* CsAu3O2 (space group P-3m1), on the lattice of CsAg3O2: PBE mean distance to the nearest neighbour 2.343 Å, mean distance from the Au site to its 2 nearest neighbours 2.065 Å
* Zr4As5P3 (space group Pm), +0.75% shear strain between [010] and [100]: LDA mean distance to the nearest neighbour 2.637 Å, shortest distance from As to its first shell of neighbours 2.467 Å, longest distance from As to its first shell of neighbours 2.968 Å
* CsBr (space group Fm-3m), on the lattice of CsCl: r²SCAN mean distance to the nearest neighbour 3.502 Å, mean distance from the Br site to its 6 nearest neighbours 3.502 Å
* PZT 50/50 (space group P4mm, tetragonal), -3.6% biaxial strain in the (110) plane, other dimensions held: PBEsol mean distance to the nearest neighbour 2.017 Å, shortest distance from Zr to its first shell of neighbours 1.961 Å, longest distance from Zr to its first shell of neighbours 2.157 Å
* AlCoO6Y2 (space group Pmm2, orthorhombic), on the lattice of Bi2CoAlO6: rev-vdW-DF2 mean distance to the nearest neighbour 1.928 Å, mean distance from the Y site to its 4 nearest neighbours 2.253 Å
* HfSi4Ta (space group Amm2, orthorhombic), on the lattice of TiTaSi4: PBEsol mean distance to the nearest neighbour 2.499 Å, mean distance from the Hf site to its 10 nearest neighbours 2.686 Å
* O8Si3Ti (space group C2, monoclinic), on the lattice of Si3GeO8: PBE mean distance to the nearest neighbour 1.644 Å, mean distance from the Ti site to its 4 nearest neighbours 1.814 Å
* CdHfO3 (space group C2/m): PBEsol (remark: doubtful) mean distance to the nearest neighbour 2.065 Å, lattice constant a 12.01 Å, mean distance from the Hf site to its 6 nearest neighbours 2.109 Å
* Al2TaZr (space group Pmm2, orthorhombic), on the lattice of ZrTaSi2: PBE mean distance to the nearest neighbour 2.668 Å, mean distance from the Al site to its 12 nearest neighbours 2.916 Å
* MoN8Nb7 (space group Pmm2, orthorhombic), +2.4% biaxial strain in the (010) plane, other dimensions held: r²SCAN mean distance to the nearest neighbour 2.228 Å, shortest distance from N to its first shell of neighbours 2.211 Å, longest distance from N to its first shell of neighbours 2.262 Å
* Co2CO (space group P-6m2), on the lattice of Cr2CO: PBE mean distance to the nearest neighbour 2.018 Å, mean distance from the Co site to its 6 nearest neighbours 2.059 Å
* AuPdSn2 (space group P-3m1, trigonal), on the lattice of AuInSn2: LDA mean distance to the nearest neighbour 2.899 Å, mean distance from the Pd site to its 8 nearest neighbours 2.899 Å
* GaInP2 (space group P3m1, trigonal), +3% uniaxial strain along [11-20], other dimensions held: PBEsol mean distance to the nearest neighbour 2.435 Å, shortest distance from P to its first shell of neighbours 2.372 Å, longest distance from P to its first shell of neighbours 2.563 Å
* cadmium iodide, ultrathin sheet: PBE mean distance to the nearest neighbour 3.037 Å, height between the outermost atoms 3.442 Å, lattice constant a 4.333 Å, mean distance from the Cd site to its 6 nearest neighbours 3.037 Å
* CuAu-ordered AlGaN2 (space group P-4m2, tetragonal), +3% uniaxial strain along [001], other dimensions held: PBE mean distance to the nearest neighbour 1.942 Å, shortest distance from Ga to its first shell of neighbours 1.989 Å, longest distance from Ga to its first shell of neighbours 1.989 Å
* ZrPtSe4 (space group P-3m1), +1.6% biaxial strain in the (0001) plane, other dimensions held: PBE+D3(BJ) mean distance to the nearest neighbour 2.616 Å, shortest distance from Pt to its first shell of neighbours 2.529 Å, longest distance from Pt to its first shell of neighbours 2.529 Å
* NbZrCN (space group P4/mmm), -1.5% uniaxial strain along [100], other dimensions held: PBEsol mean distance to the nearest neighbour 2.224 Å, shortest distance from Nb to its first shell of neighbours 2.224 Å, longest distance from Nb to its first shell of neighbours 2.267 Å
* Al5Ga3Te4Se4, sheet, -1.6% biaxial strain in its plane: PBEsol mean distance to the nearest neighbour 2.510 Å, height between the outermost atoms 5.052 Å, shortest distance from Al to its first shell of neighbours 2.459 Å, longest distance from Al to its first shell of neighbours 2.614 Å
* niobium arsenide (space group I41md, tetragonal), +2% biaxial strain in the (110) plane, other dimensions held: PBEsol mean distance to the nearest neighbour 2.620 Å, shortest distance from Nb to its first shell of neighbours 2.620 Å, longest distance from Nb to its first shell of neighbours 2.665 Å
* β-tungsten monoboride (space group Cmcm, orthorhombic), +1.5% uniaxial strain along [001], other dimensions held: r²SCAN mean distance to the nearest neighbour 2.113 Å, shortest distance from B to its first shell of neighbours 1.889 Å, longest distance from B to its first shell of neighbours 1.889 Å
* CdHgS3Zn (space group Imm2, orthorhombic), +4.5% shear strain between [001] and [100]: LDA mean distance to the nearest neighbour 2.408 Å, shortest distance from S to its first shell of neighbours 2.315 Å, longest distance from S to its first shell of neighbours 2.516 Å
* Li3S5SeV3 (space group Cm, monoclinic), +1.5% biaxial strain in the (001) plane, other dimensions held: PBEsol mean distance to the nearest neighbour 2.385 Å, shortest distance from S to its first shell of neighbours 2.240 Å, longest distance from S to its first shell of neighbours 2.694 Å
* yttrium scandate (space group P3m1, trigonal), on the lattice of LaScO3: PBEsol mean distance to the nearest neighbour 2.181 Å, mean distance from the Y site to its 6 nearest neighbours 2.361 Å
* platinum disulfide (space group P63mc, hexagonal), on the lattice of SnS2: PBE+D3(BJ) mean distance to the nearest neighbour 2.422 Å, mean distance from the Pt site to its 6 nearest neighbours 2.422 Å